ordered Si<sub>0.5</sub>Ge<sub>0.5</sub>O<sub>2</sub> (space group Pnc2, orthorhombic), neutral silicon-on-germanium antisite (Si<sub>Ge</sub>), 24-atom cell by HSE06@PBE => calculated widest gap near the Fermi level 5.404 eV, calculated gap between filled and empty levels 5.404 eV
ordered Sn<sub>0.5</sub>Ge<sub>0.5</sub>Si<sub>2</sub>N<sub>4</sub> (space group Pm, monoclinic), neutral nitrogen-site vacancy (V<sub>N</sub>) (site 3 of 8), 28-atom cell by LAK (remark: doubtful) => calculated widest gap near the Fermi level 0.578 eV
Sb<sub>2</sub>SeTe<sub>2</sub>, isolated sheet by PBE => calculated widest gap near the Fermi level 0.912 eV, calculated gap between filled and empty levels 0.912 eV
AgCsO (space group I4/mmm, tetragonal), lead replacing silver (Pb<sub>Ag</sub>), 25% Pb by PBEsol => calculated widest gap near the Fermi level 1.176 eV, calculated gap between filled and empty levels 0.217 eV
Sr2Ca2Sb2O (space group Imm2) by PBE => calculated widest gap near the Fermi level 0.895 eV, calculated gap between filled and empty levels 0.895 eV
Y2InN3 (space group I4/mmm), Sn substituting for In, 1 in 5 by mBJ => calculated widest gap near the Fermi level 1.542 eV, calculated gap between filled and empty levels 0.000 eV
Hf4S7Se (space group P3m1) by PBE => calculated widest gap near the Fermi level 0.783 eV, calculated gap between filled and empty levels 0.783 eV
GeSi9 (space group I-4) by PBE => calculated widest gap near the Fermi level 0.617 eV, calculated gap between filled and empty levels 0.617 eV